At the r²SCAN level, BeCd4S5 (space group I-4) (pressurized to 2 GPa) shows a static ε_r of 8.8.

According to DFT-LDA, Ba2SrPbSe4 (space group P2/m) (+2.25% biaxial strain in the (001) plane, other dimensions held) has a calculated bandgap of 2.18 eV.